Computed values

| Formula | Symmetry | Method | Shortest Ta–B distance [Å] | Shortest Ta–Sn distance [Å] |
|---|---|---|---|---|
| Ta3SnB2 | P63/mmc | DFT (r2SCAN) | 2.22 | 2.96 |